{"formula": "BGGS (BaGa₂GeS₆)", "sg": "P1, #1", "xc": "r²SCAN", "remark": "signs depend on the cell's orientation", "Pockels coefficient (r31) [pm/V]": -0.67, "Pockels coefficient (r41) [pm/V]": -0.67, "Pockels coefficient (r13) [pm/V]": -0.60, "Pockels coefficient (r63) [pm/V]": -0.56, "Pockels coefficient (r52) [pm/V]": -0.55, "Pockels coefficient (r53) [pm/V]": -0.47}